DFT results

Task: estimate the DFT-r2SCAN result for Sc3BN (space group I4mm).
Answer: ρ 3.39 g/cm^3, signed distance to the hull of all other phases (positive above) 334 meV/atom, E_coh 5.43 eV per atom and density of states at the Fermi level 0.61 per eV per atom

Q: What does r2SCAN+U fit to orders, Monte Carlo give for trilithium hexafluoroferrate (Li3FeF6) (space group R3) (transition: Néel)?
A: The Néel point from a spin-model fit to magnetic orders is 2 K.

Q: What does rev-vdW-DF2 give for NbO2(OCN) (space group Pc)?
A: The cell volume per atom is 15.0 Å³ per atom.

Q: What does r2SCAN+rVV10 give for LiWO3(OH)·H2O (space group P1)?
A: The ρ is 4.83 g/cm^3 and the E_coh is 4.89 eV per atom.

Task: estimate the r2SCAN+rVV10 result for PbSnW2O8 (space group P1).
Answer: net magnetization 0.00 μB per atom

Q: What does DFT-r2SCAN give for barium tellurite (BaTeO3) (space group P21/m)?
A: The static dielectric constant ε_0 is 13.1.
When BaTeO3 (phase not stated) is measured, the static permittivity is 10 (ceramic, microwave frequency).

Task: estimate the DFT-r2SCAN result for MgCu2-type lanthanum dialuminide.
Answer: r2SCAN square-wire resistivity ρ (w = 8 nm, T = 300 K) 73.0 uOhm cm

Task: estimate the r2SCAN+rVV10 result for Bi2ZrO4Cl2 (space group P4/mmm).
Answer: ρ 6.61 g/cm^3, signed distance to the hull of all other phases (positive above) 77 meV/atom and E_coh 4.98 eV per atom

Task: estimate the TASK result for WPO4N (space group Pmc21).
Answer: calculated min. direct gap minus E_g (TASK mGGA) 0.06 eV

Task: estimate the vdW-DF3-opt2 result for CaSnS2 (space group I41/amd).
Answer: E_f -1.39 eV per atom

Task: estimate the r2SCAN+D4 result for ZrCl2F (space group Cmcm).
Answer: net magnetization 0.00 μB per atom

Task: estimate the DFT-PBEsol result for LuThRh6 (space group Fm-3m).
Answer: ρ 13.20 g/cm^3 and density of states at the Fermi level 0.92 per eV per atom

Task: estimate the r2SCAN+rVV10 result for Y2Tl5O2 (space group I4/mmm).
Answer: net magnetization 0.00 μB per atom

Task: estimate the r2SCAN+rVV10 result for CoCu2AgAu7O2 (space group R3m).
Answer: net magnetization 0.00 μB per atom

Task: estimate the DFT-r2SCAN result for NaBa4Nb3O12 (space group R3m).
Answer: E_f -3.10 eV per atom

Task: estimate the DFT-PBEsol result for Ba2YBiO6 (space group R-3).
Answer: calculated energy band gap 2.22 eV